Simulation summary

Task: estimate the r²SCAN+rVV10 result for Ga2OF4 (P-1).
Answer: net spin moment 0.00 μB per atom

Q: What does a symmetry test for piezoelectricity give for diaspore (aluminum oxyhydroxide) (Pnma)?
A: The highest piezoelectric coupling k² for thickness-longitudinal vibration is 0.0 %, the d33,max is 0.0 pC/N, the magnitude of the longitudinal piezoelectric coefficient d33 along c is 0.0 pC/N, the maximum longitudinal piezoelectric stress coefficient is 0.00 C/m², the largest transverse piezoelectric stress coefficient e31,f of a film clamped in plane is 0.00 C/m² and the largest g33 over all crystal orientations is 0.0 mV m/N.

Task: estimate the r²SCAN result for Mo3O7F2 (Ama2).
Answer: minimum plasma energy over polarizations 2.41 eV, Ep,mid/Ep,max of the three principal plasma energies 0.69, total solar absorptance of a smooth, flat surface 51 %, daylight transmittance at a film thickness of 200 nm 13 %, negative of the ratio of the real to the imaginary part of the permittivity at 555 nm 0.00 and optical reflectance for 555 nm light 11 %

Q: What does r²SCAN give for Y4Si3H4Br4F10 (C2/m)?
A: The calculated Kane parameter Ep for the transition across the lowest direct bandgap is 4.77 eV.